HfNi3Pt4 (I4/mmm)
functional: r²SCAN
Fermi-level density of states: 0.93 per eV per atom